First-principles data

| formula | space group | theory | lowest optical phonon at the zone centre (negative if imaginary) [cm⁻¹] |
|---|---|---|---|
| Sr2HfSnO6 | I4/m | SevenNet-0+D3(BJ) (machine-learned potential) | -80.77 |
| CrIr3 | Pm-3m | DFT-PBEsol | 125.5 |
| Sc2LaAlO6 | R3 | SevenNet-0 (machine-learned potential) | 93.93 |
| moschelite (mercurous iodide) | - | r2SCAN+D3(BJ) | 30.88 |